DFT results

substitutional N on the O site in amorphous In-Ga-O (In:Ga = 1:5), Fermi level at the conduction-band minimum, relative to ½N2 and ½O2 by DD-PBE0 (remark: a learned potential made the glass; not checked against measurements, and a related check on crystals missed) -> σ of the defect formation energy E^f over all sampled sites for q = +1 0.59 eV, σ of the defect formation energy E^f over all sampled sites for q = -1 0.43 eV
substitutional F on the O site in amorphous In-Zn-O (In:Zn = 1:1), Fermi level at the conduction-band minimum, relative to ½F2 and ½O2 by HSE06 (relaxed in HSE06) (remark: a learned potential made the glass; not checked against measurements; some sites trap no further electrons) -> σ of the defect formation energy E^f over all sampled sites for q = +1 0.30 eV